Calculated properties

hydrogenated amorphous silicon carbonitride (SiCN:H) with 21% H (modelled as Si46N32C26H28), reaction Si-C + NH3 → Si-NH2 + H-C of one molecule with one Si-C bond, at one 1.92 Å bond picked for a low transition state, with the attacked Si bonded to 1 H, 1 N and 2 C, and the leaving C to 1 H and 3 Si at angles of 97°, 112° and 133° to the bond; PBE0-D3(BJ) on r²SCAN+rVV10 geometries (remark: the same calculation in r2SCAN+rVV10 missed its lab check on reaction energies; the glass is a bond-switching model; this glass's gap and easiest reactions may be those of defects); reaction energy (from the free gas and the empty glass, negative if favourable): -0.60 eV
non-crystalline In-Ga oxide of metal composition In:Ga = 1:1, H atom (neighbours Ga at 1.76 Å (which has 4 O), In at 1.98 Å (4 O); nearest O at 2.47 and 2.53 Å) at interstitial H (charge -1; as H on metal; nearest metals Ga at 1.8 Å, In at 2.0 Å, In at 2.7 Å, In at 3.1 Å and In at 3.4 Å); HSE06 on r²SCAN geometries (remark: such values missed their lab check, which had only other elements; a learned potential made the glass; usually not the lowest form at this charge; includes a lasting rearrangement of the glass); quadrupole coupling C_Q of ²H: 0.069 MHz; field-gradient asymmetry η: 0.04
antipolar orthorhombic (Pbca) ZrO2 with Si on 3.12% of the cation sites and uncompensated vacancies on 1.56% of the O sites, stress-free, one quasi-random Zr31SiO63 cell; PBEsol (remark: not checked against measurements); shortest edge of the pseudocubic cell: 5.016 Å; middle edge of the pseudocubic cell: 5.082 Å; longest edge of the pseudocubic cell: 5.251 Å
aqueous equilibrium [WO3(OH)]⁻ + H3PO4 + H2O ⇌ [WO2(HPO4)(OH)(H2O)2]⁻, ligand, in any protonation state: phosphate; r²SCAN-D4/SMD//B3LYP-D4 with 12 explicit outer waters (remark: not checked against measurements, and ωB97M-V/SMD's mean absolute error on binding constants is 1.8 log units); log10 of the equilibrium constant at 25 °C: 4.7
excess Ca atom in non-crystalline Si<sub>4</sub>O<sub>5</sub>N<sub>2</sub>, mean over cells' lowest sites; DD-PBE0 on r²SCAN geometries (remark: not checked against measurements; a learned potential made the glass); transition level above valence band (+2/0): 3.89 eV
β-phase Si<sub>3</sub>N<sub>4</sub> (0001) surface with areal densities of 6.0 NH<sub>2</sub>/nm² and 6.0 NH/nm², band of the bend of NH bonded to two Si (one mode per cell) at the reacting site after the step N-H* + SiMe3Cl → N-SiMe3* + HCl, 1.5 nm² cell; PBEsol (remark: not checked against measurements; the product may have lower forms; rough, from few k-points); infrared intensity (per cell, summed over both in-plane directions): 46 km/mol
reaction Rh(acac)3(g) + 24 H2O(g) → Rh(s) + 15 CO2(g) + 69/2 H2(g), acac: acetylacetonate; r²SCAN+rVV10//rev-vdW-DF2 (remark: this method missed its lab check, putting depositions too far uphill); electronic reaction energy: 16.23 eV; reaction free energy with each gas at 1 bar (200 °C): -3.25 eV; reaction free energy with each gas at 1 bar (300 °C): -6.00 eV; reaction free energy with each gas at 1 bar (400 °C): -8.82 eV
HBr adsorbed on Mo(110) with an N precoverage of 8.0 nm⁻², 1.12 nm² cell; rev-vdW-DF2 (remark: this method missed its lab check on clean surfaces); adsorption energy (negative if bound): -0.29 eV
SiH<sub>4</sub>/Cu(111), clean surface, coverage 1.14 per nm², intact; r²SCAN+rVV10; net Bader charge on the adsorbate: -0.08 e; work function change on adsorption: -0.30 eV
Ge monovacancy in the vicinity of the Si<sub>0.75</sub>Ge<sub>0.25</sub>(001)/SiO<sub>2</sub> interface with Si<sub>0.75</sub>Ge<sub>0.25</sub> epitaxially strained to Si, 0.5 Å into the Si0.75Ge0.25 from interface 1, at a site bonded to 1 Ge + 3 Si, Fermi level at the VBM of Si0.75Ge0.25, against Ge; HISS (remark: one site in one model; not checked against measurements); formation energy (charge -1): 2.55 eV
pair of neutral Zr and Ru atoms in vacuum, lowest electronic state found, spin-unrestricted; scalar-relativistic r²SCAN; expectation value of S² (1.3 Å apart): 0.32; expectation value of S² (1.4 Å apart): 0.36; expectation value of S² (1.5 Å apart): 0.34; expectation value of S² (1.6 Å apart): 0.26; expectation value of S² (1.8 Å apart): 0.00; expectation value of S² (2 Å apart): 0.00
a-In–Ga–Zn–O with cation ratio In:Ga:Zn = 10:1:1, O atom (bonded to 4 In; 2.58 Å from the defect) at interstitial H (charge -1; as a hydroxyl; nearest metals Zn at 2.5 Å, In at 2.6 Å, In at 2.6 Å, In at 3.0 Å and In at 3.3 Å); HSE06 on r²SCAN geometries (remark: such values missed their lab check; a learned potential made the glass; it may ionize in a larger cell; metals trap two of the electrons, and in HSE06 such forms are almost never as stable as charge +1); quadrupole coupling C_Q of ¹⁷O: 1.66 MHz